Computed values

When the band of the O-H stretch of OH bonded to Ga and In (2 modes per cell) on amorphous InGaZnO4 with 6.9 OH per nm² (1.2 nm² cell) is calculated with r2SCAN+rVV10 (remark: one small patch, and a learned potential made the glass), the mean length of the bonds involved in the stretch is 0.963 Å and the Cartesian spring constant between the bonded atoms along the internuclear axis is 49.3 eV/Å². We ran rev-vdW-DF2//r2SCAN+rVV10 on the etch step (*O)SiF3 + CF4(g) → *OCF3 + SiF4(g) (CF4 breaking the last Si-O back bond; once the site has reacted with 1 HF) on a-SiO₂ with F at an areal density of 4.1 × 10¹⁴ cm⁻² (at the Si that starts bonded to F at 1.56, F at 1.57, F at 1.57 and O at 1.61 Å, whose 1.61 Å bond breaks, 1.45 nm² cell) (remark: not checked against measurements; one patch of a glass that a learned potential made; one site of one small amorphous model; the surface is metastable, as it has a lower form) and found that its E_ads = E(surface + reactant) − E(surface) − E(reactant) is -0.13 eV, its ΣE(isolated products) − ΣE(isolated reactants) is -0.02 eV, its ΔE (separated reactants → adsorbed products) is -0.25 eV and its energy required to desorb the volatile reaction product is 0.23 eV.